## YIn₅B₆O₁₈ [P3̄]
DFT (r2SCAN) results
density ρ: 5.25 g/cm3
decomposition energy ΔE_d (compound minus competing phases): 6 meV/atom
cohesive energy E_c: 5.94 eV per atom

## Mo₃KSi₆N₁₂ [P6̄2m]
r2SCAN+rVV10 results
density ρ: 4.07 g/cm3
decomposition energy ΔE_d (compound minus competing phases): 24 meV/atom
cohesive energy E_c: 5.89 eV per atom
total DOS at the Fermi energy: 0.16 per eV per atom

## Na4CaSc(PO4)3 [R3c]
DFT (r2SCAN) results
density ρ: 2.88 g/cm3
decomposition energy ΔE_d (compound minus competing phases): 30 meV/atom
cohesive energy E_c: 5.36 eV per atom

## Ba3PbBi4O12 [P1]
DFT (r2SCAN) results
density ρ: 8.27 g/cm3
decomposition energy ΔE_d (compound minus competing phases): 24 meV/atom
cohesive energy E_c: 4.38 eV per atom

## AlCuYLi [F4̄3m]
DFT (r2SCAN) results
density ρ: 4.53 g/cm3
decomposition energy ΔE_d (compound minus competing phases): 7 meV/atom
cohesive energy E_c: 3.65 eV per atom
total DOS at the Fermi energy: 0.11 per eV per atom

## Ni4TlPb4Bi8 [P21]
DFT (r2SCAN) results
density ρ: 9.71 g/cm3
decomposition energy ΔE_d (compound minus competing phases): 37 meV/atom
cohesive energy E_c: 2.95 eV per atom
total DOS at the Fermi energy: 0.36 per eV per atom

## PrFeB4 [Pbam]
DFT (r2SCAN) results
density ρ: 6.28 g/cm3
total DOS at the Fermi energy: 0.20 per eV per atom

## Zr2Co2In [P4/mbm]
DFT (r2SCAN) results
density ρ: 7.91 g/cm3
decomposition energy ΔE_d (compound minus competing phases): 1 meV/atom
cohesive energy E_c: 4.99 eV per atom
total DOS at the Fermi energy: 0.74 per eV per atom

## TaTl₃S₄ [I4̄3m]
DFT (r2SCAN) results
density ρ: 6.59 g/cm3
decomposition energy ΔE_d (compound minus competing phases): -56 meV/atom
cohesive energy E_c: 4.05 eV per atom

## BeCu₂GeSe₄ [I4̄]
DFT (r2SCAN) results
density ρ: 5.38 g/cm3
decomposition energy ΔE_d (compound minus competing phases): 8 meV/atom
cohesive energy E_c: 3.66 eV per atom

## AlBeHgCuTe₄ [I4̄]
DFT (r2SCAN) results
density ρ: 6.04 g/cm3
decomposition energy ΔE_d (compound minus competing phases): 15 meV/atom
cohesive energy E_c: 2.97 eV per atom

## silicon carbide [P6₃]
DFT (r2SCAN) results
density ρ: 3.18 g/cm3
cohesive energy E_c: 6.40 eV per atom
measured: SiC (phase not stated): density 3.21 g/cm³ (platelets); SiC (zincblende, F-43m): cohesive energy 6.15 eV per atom

## Zn₄CuNi₃ [P4/mmm]
DFT (r2SCAN) results
density ρ: 8.82 g/cm3
total DOS at the Fermi energy: 0.32 per eV per atom

## C15 Rh₂Y
DFT (r2SCAN) results
density ρ: 9.29 g/cm3
decomposition energy ΔE_d (compound minus competing phases): -84 meV/atom
cohesive energy E_c: 5.77 eV per atom
total DOS at the Fermi energy: 0.48 per eV per atom

## TaHf₇KC₂N₈ [Pm], no spin
DFT (r2SCAN) results
density ρ: 10.17 g/cm3
cohesive energy E_c: 7.21 eV per atom
total DOS at the Fermi energy: 0.114 per eV per atom

## Al₃NbO₁₂P₂ [P2/c], no spin
DFT (r2SCAN) results
density ρ: 2.85 g/cm3
cohesive energy E_c: 6.11 eV per atom

## rubidium dititanate [C2/m]
DFT (r2SCAN) results
density ρ: 3.85 g/cm3
decomposition energy ΔE_d (compound minus competing phases): -12 meV/atom
cohesive energy E_c: 5.69 eV per atom

## Sc₂Ca₂O₅ [Pnma]
DFT (r2SCAN) results
density ρ: 3.40 g/cm3
decomposition energy ΔE_d (compound minus competing phases): 83 meV/atom
cohesive energy E_c: 6.43 eV per atom

## Sc₅CN₄ [I4/m]
DFT (r2SCAN) results
density ρ: 4.17 g/cm3
decomposition energy ΔE_d (compound minus competing phases): 100 meV/atom
cohesive energy E_c: 6.45 eV per atom
total DOS at the Fermi energy: 0.28 per eV per atom

## ZrGa₃₁O₄₈ [Cm]
DFT (r2SCAN) results
density ρ: 5.88 g/cm3
decomposition energy ΔE_d (compound minus competing phases): 38 meV/atom
cohesive energy E_c: 4.98 eV per atom
total DOS at the Fermi energy: 0.02 per eV per atom

## titania [I4/mmm]
DFT (r2SCAN) results
density ρ: 3.73 g/cm3
decomposition energy ΔE_d (compound minus competing phases): 44 meV/atom
cohesive energy E_c: 6.74 eV per atom
measured: TiO2 (phase not stated): cohesive energy 436 kcal/mol (298 K); TiO2 (rutile, P42/mnm): density 4.26 g/cm³ (specific gravity)

## Ca₂As₇I [P2₁3]
DFT (r2SCAN) results
density ρ: 4.66 g/cm3
decomposition energy ΔE_d (compound minus competing phases): 46 meV/atom
cohesive energy E_c: 3.19 eV per atom

## W₃KSi₆ [C2/m]
r2SCAN+rVV10 results
density ρ: 6.66 g/cm3
decomposition energy ΔE_d (compound minus competing phases): 101 meV/atom
cohesive energy E_c: 5.70 eV per atom
total DOS at the Fermi energy: 0.24 per eV per atom

## cotunnite-type calcium fluoride
r2SCAN+rVV10 results
density ρ: 3.58 g/cm3
decomposition energy ΔE_d (compound minus competing phases): 24 meV/atom
cohesive energy E_c: 5.59 eV per atom
measured: CaF2 (Fm-3m): cohesive energy 1548 kJ/mol; CaF2 (fluorite, Fm-3m): density 3.19 g/cm³ (298 K)